{"compound": "Sr2Zn4InGaGe2", "space_group": "Amm2", "method": "PET-OMAD-S (machine-learned potential)", "volume [Å³/atom]": 21}